Simulation summary

TaW2MoSe8 [P-6m2] | SCAN (remark: doubtful: it includes the strain energy of another functional's geometry) | formation enthalpy: -0.6 eV atom⁻¹
monoclinic platinum cobalt nickel silicide PtCo$_{2}$NiSi$_{4}$ [#6] | MACE-MPA-0 (machine-learned potential) | volume: 13 Å³ per atom